Calculated properties

Formula, Symmetry, Theory, Result
Ca2La3Ge3, P63/mcm, DFT-r2SCAN, bulk modulus K 51 GPa
Cs2MoI2Cl4, I4/mmm, r²SCAN+U+rVV10, computed bandgap 0.87 eV